CdNb2O6 [C2/m] was studied in AM05+U (remark: doubtful), where its effective mass of electrons equals 1.67 m₀.
Within SOGGA11, Pb3GeSe4 [R-3m, rhombohedral] is found to have a mean atomic volume of 26.2 A^3/atom.
LaNi2Ga [P63/mmc] was studied in PET-OMat-S (machine-learned potential), where its lowest ω_opt(Γ) (< 0 if imaginary) equals 48.22 1/cm.
WAl2 [Cmcm, orthorhombic] (under 1.5 GPa) was studied in optB86b-vdW, where its mean atomic volume equals 15.0 A^3/atom.
SrThCl6 [R-3, rhombohedral] was studied in PBEsol, where its static dielectric constant equals 7.5.
Within optPBE-vdW, CuNiSi4 [R-3m] is found to have an electronic density of states near the Fermi level (within about 0.2 eV) of 0.313 states/eV per atom.
Within PET-OMat-S (machine-learned potential), potassium tellurate [I4/mmm, tetragonal] is found to have a Hill shear modulus of 38.18 GPa, an isotropic Young's modulus in the Voigt–Reuss–Hill (VRH) scheme of 94.77 GPa, a C11 of 180.3 GPa, a C12 of 19.19 GPa, a C13 of 23.77 GPa and a C33 of 84.77 GPa.
Within HSE06, K7TaO6 [R3] is found to have a calculated direct gap Eg,dir of 3.600 eV.
Within r2SCAN, Mn3Ge [Fm-3m, cubic] is found to have an E_f of 0.07 eV per atom.
Cd3MgS3Se [P3m1] was studied in HSE06, where its calculated VBM–CBM gap equals 2.06 eV.
Within HSE06, SrMg2Ti2O7 [Imm2, orthorhombic] is found to have a calculated direct gap Eg,dir of 4.566 eV.
PbAg2Se2 [I4/mmm, tetragonal] was studied in HSE12s, where its calculated VBM–CBM gap equals 0.80 eV.